Task: estimate the the RPA on two polymorphs (on PBEsol's orbitals) result for orthorhombic LiSrAs in Pnma.
Answer: energy above the other structure by the RPA -2 meV per atom

Q: What does the RPA on two polymorphs (on PBEsol's orbitals) give for cubic BeAl$_{2}$S$_{4}$ in Fd$\bar{3}$m?
A: The energy above the other structure by the RPA is 12 meV per atom.